Compound & Case & Method & Remark & Quadrupole coupling C_Q of ²H [MHz] & Field-gradient asymmetry η \\
\hline
amorphous phase of InGaZnO₄ (3 K/ps quench) & H atom (neighbours Ga at 1.61 Å (which has 3 O), Zn at 1.88 Å (3 O); nearest O at 2.70 and 2.78 Å) at an O vacancy holding one H (charge -1; as H on metal; the missing O was bonded to 1 Ga and 2 Zn; nearest metals Ga at 1.8 Å, Zn at 2.0 Å, Zn at 2.7 Å, Ga at 3.0 Å and Ga at 3.3 Å) & r²SCAN & such values missed their lab check, which had only other elements; a learned potential made the glass; metals trap two of the electrons, and in HSE06 such forms are almost never as stable as charge +1; includes a lasting rearrangement of the glass & 0.058 & 0.40 \\